Crystal & System & Functional & Remark & Result \\
\hline
ZrO$_2$ in the polar orthorhombic phase (space group Pca2_1, No. 29) with uncompensated V_O on 4.69% of O sites & polarization flipped uniformly in a stress-free Zr$_{32}$O$_{61}$ cell, polar layers and nonpolar spacers trading roles & DFT-r2SCAN & not checked against measurements; an electronic state is unsure & energy of the switched state referenced to the as-built state, dopants staying on the same sites 23.3 meV per formula unit \\
Y/Nb co-substituted Pca2₁ HfO$_2$ (Y on 3.12% of cation sites, Nb on 3.12% of cation sites) & all stresses relaxed to zero, one SQS model Hf$_{30}$YNbO$_{64}$, homogeneous (not domain-wall) switching with polar and spacer layers swapped & DFT-PBEsol & not checked against measurements & energy of the switched state referenced to the as-built state, dopants staying on the same sites 0.3 meV per formula unit; ½ΔP on switching, c-axis component 54.2 μC/cm2 \\
polar orthorhombic (Pca21) HfO$_2$ with 6.25% Si on the cation sites, the dopants filling adjacent cation planes in turn, normal to the b axis & stress-free Hf$_{30}$Si$_2$O$_{64}$ supercell, uniform ferroelectric switching through the tetragonal phase & r2SCAN+rVV10 & not checked against measurements & energy of the switched state referenced to the as-built state, dopants staying on the same sites 0.4 meV per formula unit; ½ΔP on switching, c-axis component 42.0 μC/cm2 \\
Ga/Nb co-substituted Pca2₁ ZrO$_2$ (Ga on 6.25% of cation sites, Nb on 6.25% of cation sites) & all stresses relaxed to zero, one SQS model Zr$_{28}$Ga$_2$Nb$_2$O$_{64}$, homogeneous (not domain-wall) switching with polar and spacer layers swapped & DFT-PBEsol & not checked against measurements & energy of the switched state referenced to the as-built state, dopants staying on the same sites 8.2 meV per formula unit; ½ΔP on switching, c-axis component 49.4 μC/cm2 \\
polar orthorhombic (Pca21) HfO2 with Ca on 3.12% of the cation sites and compensating vacancies on 1.56% of the O sites & (111) film at -1% biaxial strain, one quasi-random Hf31CaO63 cell, uniform polarization reversal with the polar and spacer layers swapping roles & r2SCAN+rVV10 & not checked against measurements & energy of the switched state referenced to the as-built state, dopants staying on the same sites 22.7 meV per formula unit; ½ΔP on switching, c-axis component 52.2 μC/cm2; spontaneous polarisation normal to the film surface, P$_s$,⊥ 30.8 μC/cm2 \\
polar Pca2₁ HfO$_2$ with cation-site Ta and anion-site N fractions of 3.12% and 1.56% respectively & all stresses relaxed to zero, one SQS model Hf$_{31}$TaO$_{63}$N, homogeneous (not domain-wall) switching with polar and spacer layers swapped & r2SCAN+rVV10 & not checked against measurements & energy of the switched state referenced to the as-built state, dopants staying on the same sites 4.5 meV per formula unit; ½ΔP on switching, c-axis component 54.5 μC/cm2 \\
wurtzite Al0.75Sc0.25N with La on 8.33% of the cation sites & (0001) film at -3% biaxial strain, one quasi-random Al32Sc12La4N48 cell, uniform polarization reversal through the layered hexagonal structure & DFT (LDA) & not checked against measurements & energy of the switched state referenced to the as-built state, dopants staying on the same sites 17.7 meV per formula unit; ½ΔP on switching, c-axis component 128.1 μC/cm2 \\
polar o-Hf$_{0.5}$Zr$_{0.5}$O$_2$ (Pca2_1) with a cation sublattice that is 12.5% Nb and 3.12% vacant, the vacancies compensating the Nb & all stresses relaxed to zero, one SQS model Zr$_{14}$Hf$_{13}$Nb$_4$O$_{64}$, homogeneous (not domain-wall) switching with polar and spacer layers swapped & r2SCAN+rVV10 & not checked against measurements & energy of the switched state referenced to the as-built state, dopants staying on the same sites 10.2 meV per formula unit; ½ΔP on switching, c-axis component 56.4 μC/cm2 \\
polar orthorhombic (Pca21) Hf$_{0.5}$Zr$_{0.5}$O$_2$ with Ce on 6.25% of the cation sites & biaxially strained (+1%) (001) film, single Hf$_{15}$Zr$_{15}$Ce$_2$O$_{64}$ SQS, coherent polarization reversal by exchange of the polar and nonpolar spacer layers & DFT-r2SCAN & not checked against measurements & energy of the switched state referenced to the as-built state, dopants staying on the same sites -0.3 meV per formula unit; ½ΔP on switching, c-axis component 45.3 μC/cm2 \\
polar orthorhombic (Pca21) HfO$_2$ with 75% Zr on the cation sites, the dopants filling adjacent cation planes in turn, normal to the b axis & polarization flipped uniformly in a stress-free Zr$_{24}$Hf$_8$O$_{64}$ cell, polar layers and nonpolar spacers trading roles & DFT-PBEsol & not checked against measurements & energy of the switched state referenced to the as-built state, dopants staying on the same sites 0.0 meV per formula unit; ½ΔP on switching, c-axis component 54.5 μC/cm2 \\
polar orthorhombic (space group No. 29) HfO$_2$ co-substituted with Y (6.25% of cation sites) and Ti (3.12% of cation sites) plus compensating O-site vacancies (1.56% of O sites) & all stresses relaxed to zero, one SQS model Hf$_{29}$Y$_2$TiO$_{63}$, homogeneous (not domain-wall) switching with polar and spacer layers swapped & DFT-PBEsol & not checked against measurements & energy of the switched state referenced to the as-built state, dopants staying on the same sites 8.7 meV per formula unit; ½ΔP on switching, c-axis component 50.0 μC/cm2 \\
polar orthorhombic (Pca21) ZrO2 with Sc on 12.5% of the cation sites and Ta on 12.5% of the cation sites & stress-free, one quasi-random Zr24Sc4Ta4O64 cell, uniform polarization reversal with the polar and spacer layers swapping roles & DFT-r2SCAN & not checked against measurements & energy of the switched state referenced to the as-built state, dopants staying on the same sites 2.5 meV per formula unit; ½ΔP on switching, c-axis component 51.8 μC/cm2 \\
Lu/Nb co-substituted Pca2₁ HfO$_2$ (Lu on 12.5% of cation sites, Nb on 12.5% of cation sites) & all stresses relaxed to zero, one SQS model Hf$_{24}$Lu$_4$Nb$_4$O$_{64}$, homogeneous (not domain-wall) switching with polar and spacer layers swapped & r2SCAN+rVV10 & not checked against measurements & energy of the switched state referenced to the as-built state, dopants staying on the same sites -3.7 meV per formula unit; ½ΔP on switching, c-axis component 54.0 μC/cm2 \\
polar orthorhombic (Pca21) ZrO2 with Si on 6.25% of the cation sites, with the dopants filling adjacent cation planes in turn, normal to the polar phase's c axis & stress-free, Zr30Si2O64 cell, uniform polarization reversal through the tetragonal structure & r2SCAN+rVV10 & not checked against measurements & energy of the switched state referenced to the as-built state, dopants staying on the same sites -19.8 meV per formula unit; ½ΔP on switching, c-axis component 44.6 μC/cm2 \\
polar orthorhombic (Pca21) Hf$_{0.5}$Zr$_{0.5}$O$_2$ with Sc on 6.25% of the cation sites and compensating vacancies on 1.56% of the O sites & biaxially strained (+3%) (001) film, single Hf$_{15}$Zr$_{15}$Sc$_2$O$_{63}$ SQS, coherent polarization reversal by exchange of the polar and nonpolar spacer layers & r2SCAN+rVV10 & not checked against measurements & energy of the switched state referenced to the as-built state, dopants staying on the same sites 1.9 meV per formula unit; ½ΔP on switching, c-axis component 37.8 μC/cm2 \\
Ga/Nb co-substituted Pca2₁ ZrO$_2$ (Ga on 3.12% of cation sites, Nb on 3.12% of cation sites) & all stresses relaxed to zero, one SQS model Zr$_{30}$GaNbO$_{64}$, homogeneous (not domain-wall) switching with polar and spacer layers swapped & DFT-PBEsol & not checked against measurements & energy of the switched state referenced to the as-built state, dopants staying on the same sites -1.0 meV per formula unit; ½ΔP on switching, c-axis component 52.0 μC/cm2 \\
polar orthorhombic (Pca21) ZrO2 with Gd on 6.25% of the cation sites and Ta on 6.25% of the cation sites & stress-free, one quasi-random Zr28Gd2Ta2O64 cell, uniform polarization reversal through the tetragonal structure & r2SCAN+rVV10 & not checked against measurements & energy of the switched state referenced to the as-built state, dopants staying on the same sites -4.2 meV per formula unit; ½ΔP on switching, c-axis component 52.9 μC/cm2 \\
polar orthorhombic (Pca21) HfO2 with Zr on 50% of the cation sites, with the dopants filling adjacent cation planes in turn, normal to the polar phase's a axis & stress-free, Hf16Zr16O64 cell, uniform polarization reversal with the polar and spacer layers swapping roles & DFT-PBEsol & not checked against measurements & energy of the switched state referenced to the as-built state, dopants staying on the same sites 0.0 meV per formula unit; ½ΔP on switching, c-axis component 54.6 μC/cm2 \\
polar orthorhombic (Pca21) Hf$_{0.5}$Zr$_{0.5}$O$_2$ with Mg on 3.12% of the cation sites and compensating vacancies on 1.56% of the O sites & (001)-oriented film at +2% epitaxial strain, biaxial, one Zr$_{16}$Hf$_{15}$MgO$_{63}$ special quasirandom structure, uniform switching through the t-phase & DFT-r2SCAN & not checked against measurements; the tetragonal structure is no minimum here, so the path may pass by others & energy of the switched state referenced to the as-built state, dopants staying on the same sites 10.1 meV per formula unit; ½ΔP on switching, c-axis component 39.8 μC/cm2 \\
polar orthorhombic (Pca21) HfO2 with Mg on 3.12% of the cation sites and compensating vacancies on 1.56% of the O sites & (111) film at +1% biaxial strain, one quasi-random Hf31MgO63 cell, uniform polarization reversal with the polar and spacer layers swapping roles & DFT-r2SCAN & not checked against measurements & energy of the switched state referenced to the as-built state, dopants staying on the same sites 14.3 meV per formula unit; ½ΔP on switching, c-axis component 46.6 μC/cm2 \\
polar orthorhombic (Pca21) Hf0.5Zr0.5O2 with Al on 6.25% of the cation sites and compensating vacancies on 1.56% of the O sites & (111) film at +1% biaxial strain, one quasi-random Hf15Zr15Al2O63 cell, uniform polarization reversal with the polar and spacer layers swapping roles & DFT-r2SCAN & not checked against measurements & energy of the switched state referenced to the as-built state, dopants staying on the same sites 23.4 meV per formula unit; ½ΔP on switching, c-axis component 37.9 μC/cm2 \\
polar orthorhombic (Pca21) Hf$_{0.5}$Zr$_{0.5}$O$_2$ with Ce on 9.38% of the cation sites & all stresses relaxed to zero, one SQS model Zr$_{15}$Hf$_{14}$Ce$_3$O$_{64}$, homogeneous (not domain-wall) switching with polar and spacer layers swapped & r2SCAN+rVV10 & not checked against measurements & energy of the switched state referenced to the as-built state, dopants staying on the same sites 0.0 meV per formula unit; ½ΔP on switching, c-axis component 49.7 μC/cm2 \\
HfO$_2$ in the polar orthorhombic Pca2_1 structure doped with Sn at 3.12% of cation sites and containing uncompensated O vacancies at 3.12% of O sites & all stresses relaxed to zero, one SQS model Hf$_{31}$SnO$_{62}$, homogeneous (not domain-wall) switching with polar and spacer layers swapped & DFT-r2SCAN & not checked against measurements & energy of the switched state referenced to the as-built state, dopants staying on the same sites 22.4 meV per formula unit; ½ΔP on switching, c-axis component 47.9 μC/cm2 \\
ZrO$_2$ in the polar orthorhombic phase (space group Pca2_1, No. 29) with uncompensated V_O on 6.25% of O sites & polarization flipped uniformly in a stress-free Zr$_{32}$O$_{60}$ cell, polar layers and nonpolar spacers trading roles & DFT-PBEsol & not checked against measurements; an electronic state is unsure; a structure has almost no gap, so the k-mesh may be too coarse & energy of the switched state referenced to the as-built state, dopants staying on the same sites 30.2 meV per formula unit \\